DFT results

compound & symmetry & theory & remark & RbSc$_{2}$F$_{7}$–RbGa$_{2}$F$_{7}$ mixing energy (Cmmm endmembers as reference) [meV/atom] \\
\hline
RbScGaF$_{7}$ & No. 38 & DFT (PBEsol) & doubtful: the cell and its end members may not have kept one structure & 8.425 \\